Calculated properties

LiRuNiGa (F-43m)
functional: HSE
volume: 12.0 Å³ per atom

Zr₂Pt₂S₆TeSe (P1)
functional: rVV10
volume: 22.4 Å³ per atom

Nb₂TiN₃ (Immm)
functional: r²SCAN
volume: 10.3 Å³ per atom

Y₃Tl (Pm3̄m), (111)-plane biaxial strain: +1.5%
functional: OFR2
volume: 28.3 Å³ per atom